Crystal	Space group	System	Functional	Remark	Result	measured
copper monofluoride	I4/mmm, No. 139	-	rVV10	-	volume 12.2 Å³/atom	-
SrCu	R-3m	-	vdW-DF-C09	-	energy of formation -0.05 eV/atom	-
bcc elemental barium	-	(001)-plane biaxial strain: +3%, cell clamped out of plane	DFT (r2SCAN)	-	resistivity times mean free path, ρλ (in the basal plane) 28.08 10⁻¹⁶ Ω m²; resistivity times mean free path, ρλ (along c) 29.75 10⁻¹⁶ Ω m²; energy relative to the unstrained cell 6.289 meV/atom; mean in-plane stress, positive in tension 0.501 GPa	-
CaMgAg4Se8	I-4, No. 82	-	PET-OMAD-S (machine-learned potential)	-	volume 23.1 Å³/atom	-
HfThF8	I-4m2, No. 119	-	hybrid DFT (HSE06)	-	density 6.530 g/cm³; mean distance to the nearest neighbour 2.124 Å; lattice constant a 6.949 Å; lattice constant c 5.924 Å; mean distance from the F site to its first shell of neighbours 2.260 Å	-
LaNi4Ge	Cmmm, No. 65	-	DFT (PBEsol)	-	phonon-limited resistivity at 300 K 25.7 μΩ cm	-
CsRbK2BeAs2	R3m, No. 160	-	HISS	-	bulk modulus 16 GPa	-
SnSi5	I-4m2, No. 119	uniaxial strain ∥ [001]: -1.5%	DFT (r2SCAN)	-	volume 22.1 Å³/atom	-
HfO2	P42/nmc	-	hybrid DFT (HSE06)	-	computed band gap 6.33 eV	HfO2 (phase not stated): band gap = 5.9 eV
Na2CuAsS4	I-42m, No. 121	-	MACE-MPA-0 (machine-learned potential)	without LO-TO splitting	top optical phonon 327 cm-1	-
Ba2SrZrAl2O9	P-3m1, No. 164	-	MACE-MPA-0 (machine-learned potential)	-	volume 12.9 Å³/atom	-
TaWSe3Te	P3m1, No. 156	applied [0001]–[1-100] shear of +4.5%	rVV10	-	density of states within about 0.2 eV of the Fermi level 0.560 states/eV per atom; energy relative to the unstrained cell 1.222 meV/atom; shear stress 0.245 GPa	-
NiAs-type SnCu	-	-	M06-SX	-	density of states within about 0.2 eV of the Fermi level 0.236 states/eV per atom; mean Fermi velocity 15.57 10⁵ m/s	-
Fe3Pt3Sb2As	P-6	-	hybrid DFT (HSE06)	-	net moment 0.98 μB/atom	-
strontium acetylide	P4_2/mnm, No. 136	-	DD-PBE0	-	computed band gap 4.30 eV	-
MoW5	C2/m, No. 12	-	HSEsol	-	volume 15.5 Å³/atom	-
Pt3Cd	P-6m2, No. 187	-	WC	-	density of states within about 0.2 eV of the Fermi level 1.096 states/eV per atom; mean Fermi velocity 3.708 10⁵ m/s	-
ordered CdNSe1.5S1.5	P1, No. 1	-	vdW-DF-cx	doubtful: it includes the strain energy of another functional's geometry	energy of formation 0.06 eV/atom	-
InGaSSe	Pmn21	-	DFT (r2SCAN)	doubtful: it relaxed to a cell whose proportions differ from the given one's by over 8%	volume 24.8 Å³/atom	-
rhombohedral tetraaluminium tricarbide	-	(11-20) biaxial strain, ε = +1.5%	DFT-LDA	-	computed smallest direct gap 1.899 eV	-
B19 TiPt	Pmma	-	DFT (PBEsol)	-	lowest optical phonon at the zone centre (negative if imaginary) 71.30 cm⁻¹	-
SnTe3	P4/mmm, No. 123	-	DFT (PBEsol)	-	volume 31.2 Å³/atom	-
Sr2LiSi	Amm2	-	DFT (r2SCAN)	-	density 2.756 g/cm³; mean distance to the nearest neighbour 2.884 Å; lattice constant a 4.721 Å; lattice constant b 4.837 Å; lattice constant c 11.09 Å; mean distance from the Li site to its 2 nearest neighbours 2.574 Å	-
hydrogen	Pa-3, No. 205	3 GPa	HSE06+D3	doubtful: two programs disagree under rVV10	computed band gap 9.96 eV	H2 (solid, P63/mmc) at ambient pressure: band gap = 15.0 eV (solid molecular hydrogen)
ordered Mg0.5Zn0.5PbBr4	C2/m, No. 12	uniaxial strain ∥ [010]: -3%	rVV10	-	energy relative to the unstrained cell 3.192 meV/atom; uniaxial stress, positive in tension -1.135 GPa	-
PdPt2As2	R-3m, No. 166	-	DFT (PBEsol)	-	volume 17.1 Å³/atom	-
calcium indium oxide	Cmcm, No. 63	(100)-plane biaxial strain: +1.5%, cell clamped out of plane	BLYP	-	energy relative to the unstrained cell 5.652 meV/atom; mean in-plane stress, positive in tension 4.226 GPa	-
Rb4HFBr2	P2/m, No. 10	-	hybrid DFT (HSE06)	-	bulk modulus 14 GPa	-
ZrAuCu	I4mm, No. 107	-	DFT (PBEsol)	-	elastic constant C13 132.2 GPa; elastic constant C33 245.6 GPa; elastic constant C44 59.56 GPa; Drude plasma energy (mean over directions) 2.211 eV; Drude plasma energy (in the basal plane) 2.444 eV; Drude plasma energy (along c) 1.650 eV	-
ZrNbAl4	F-43m, No. 216	(001) biaxial strain, ε = +0.5%	DFT (r2SCAN)	without LO-TO splitting	top optical phonon 518 cm-1	-
Ca2N2S	C2/c, No. 15	uniaxial strain ∥ [010]: +1.6%	TASK	-	density of states within about 0.2 eV of the Fermi level 0.486 states/eV per atom	-
CsLaTe2	R3m, No. 160	-	DFT (r2SCAN)	-	energy of formation -1.76 eV/atom	-